Na2Li4MnCl8 in I4/mmm by MACE-MPA-0 (machine-learned potential) → E_f -1.76 eV atom⁻¹